{"formula": "clean (110) surface of tungsten in comparison with amorphous SiO₂ bearing 4.1 OH per square nanometer", "case": "initial uptake of triethylaluminium with no inhibitor, precursor supplied at 10 Pa", "xc": "transition-state theory on r2SCAN+rVV10 (no better than guessing on published processes)", "remark": "this method missed its lab check on sticking probabilities; first steps on ideal surfaces, not a film's selectivity; one patch of a glass that a learned potential made; the slab has a lower form; this approach missed its lab check on selectivity; uptake on W(110) may be too high", "log10 of the uptake rate on W(110) over that on SiO2 (150 °C)": 0.0, "log10 of the uptake rate on W(110) over that on SiO2 (250 °C)": 0.0, "log10 of the uptake rate on W(110) over that on SiO2 (350 °C)": 0.0}